the study of doping limits (r²SCAN, against HSE06's band edges) predicts that MgSi2B12 in C2/m has an n-type pinning energy below the CBM of 0.55 eV, a p-type Fermi-level pinning energy above the valence-band maximum of 0.13 eV and a lower of the n-type and p-type doping limits of 0.13 eV.
r2SCAN meta-GGA gives tetragonal La₃SmInSbAs₃ in No. 129 a formation energy from the elements of -1.53 eV/atom.
r2SCAN meta-GGA gives hexagonal Mo₃N₂(0001) in No. 194 a specific surface energy of 2.48 J/m².
r2SCAN meta-GGA predicts that orthorhombic ScMgGeAs in No. 63 has a density of 4.32 g/cm3, an energy of cohesion of 3.86 eV/atom and a N(EF) of 0.285 per eV per atom.
r²SCAN+rVV10 gives Sc6Ge7Br in Cmcm a bulk modulus of 72 GPa.
the study of a defect (r²SCAN+rVV10, against HSE06's band edges) gives interstitial H in As4S3 in Pnma a ΔHf of the defect at EF = E_VBM + Eg/2 in its most favorable growth limit of 1.85 eV.
r2SCAN meta-GGA predicts that Zr7CuC6 in R-3 has a total magnetic moment per atom of 0.00 μB per atom.
HSE06 with spin-orbit coupling where it matters, over all directions gives trigonal Ca₃MgCdO₅ in No. 156 an electron band mass of 0.48 m_0.
r2SCAN meta-GGA gives tetragonal NaTa₇Nb₂W₄Se₂ in No. 123 a density of 13.90 g/cm3, a formation energy ΔEcp relative to the most competing phases of 66 meV atom⁻¹, an energy of cohesion of 6.95 eV/atom and a N(EF) of 0.66 per eV per atom.
r2SCAN meta-GGA predicts that tetragonal Rb₂Ba₂₂Si₈O₃₉ in No. 83 has a formation energy from the elements of -3.08 eV/atom.
r2SCAN meta-GGA predicts that orthorhombic Sc₂Ir₃Ga in No. 65 has a V/N of 15.6 Å3/atom.
r²SCAN+rVV10 predicts that cubic RaLaTi₂O₆(2 1 1) in No. 221 has a specific surface energy of 1.53 J/m².
r2SCAN meta-GGA gives monoclinic Ag₃BiCu₃O₈ in No. 12 a density of 6.27 g/cm3, a formation energy ΔEcp relative to the most competing phases of 90 meV atom⁻¹, an energy of cohesion of 3.56 eV/atom and a N(EF) of 0.42 per eV per atom.
r2SCAN meta-GGA gives hexagonal KGa₂W₆N₉ in No. 174 a total magnetic moment per atom of 0.00 μB per atom.
r²SCAN+rVV10 predicts that tetragonal AgZn₂AlTe₄(0 0 1) in No. 111 has a specific surface energy of 0.43 J/m².
r2SCAN meta-GGA predicts that trigonal Dy₂O₂(O₂) in No. 164 has a V/N of 13.6 Å3/atom.
HSE06, as a correction to r²SCAN+rVV10 gives monoclinic Cd₆(SH)S₅Cl(0 0 1) in No. 11 an ionization energy (HSE06) of 6.54 eV and a depth of the HSE06 conduction band edge below the vacuum level at the most stable surface of 4.06 eV.
r²SCAN+DMFT at 600 K gives rhombohedral LaNiO₃ (double counting: following, kelvin: 600) a minimum of the magnetic-ion character at the VBM and at the CBM (DMFT, 0 if gapless or if the gap is set by a wide band) of 0.00 %.
r2SCAN meta-GGA predicts that monoclinic MgBe₂(PO₄)₂(1 0 0) in No. 14 has a specific surface energy of 0.67 J/m².
r2SCAN meta-GGA predicts that As2O5 in P212121 has a computed energy gap of 2.51 eV.
r2SCAN meta-GGA gives tetragonal MgIr₂Be₂(1 1 0) in No. 127 a specific surface energy of 1.97 J/m².
HSE06 hybrid DFT gives tetragonal IrIn₁₅Sb₁₆ in No. 119 a computed energy gap of 0.00 eV.
r2SCAN meta-GGA predicts that tetragonal KNi₂Ga₄ in No. 123 (remark: the magnetic order is undecided) has a site magnetic moment (max.) of 0.42 Bohr magnetons, a saturation magnetic polarisation Js of 0.07 T, a magnitude of the spin polarization at the Fermi level of 18 % and an energetic preference for ferromagnetism over the lowest-lying alternative ordering of 0.0 meV per magnetic atom.
r²SCAN+U+rVV10 predicts that monoclinic Fe₂Cr₂O₉ in No. 15 has a G of 10 GPa and a modulus of elasticity in tension of 22 GPa.
HSE06 hybrid DFT gives monoclinic Al₂H₆B₃C₃P₅O₂₀ in No. 4 a total magnetic moment per atom of 0.00 μB per atom.
r2SCAN meta-GGA gives orthorhombic AuHf₂₃O₄₈ in No. 44 a V/N of 11.2 Å3/atom.
HSE06 hybrid DFT predicts that orthorhombic SrCu₂O₄ in No. 65 has a V/N of 14.1 Å3/atom.
r²SCAN+rVV10 gives monoclinic Tl₂CuVSe₄(1 0 1) in No. 13 a specific surface energy of 0.33 J/m².
r²SCAN+rVV10 gives RbSr3N8 in P4/nmm a bulk modulus of 58 GPa.
r2SCAN meta-GGA predicts that tetragonal MgTiPt₂ in No. 139 has a formation energy from the elements of -0.94 eV/atom.
r2SCAN meta-GGA gives β-GaAlO₃(1 0 0) a valence band maximum below the vacuum level of 7.11 eV.
r2SCAN meta-GGA gives cubic Hf₂IrZn(1 1 0) in No. 225 a specific surface energy of 1.45 J/m².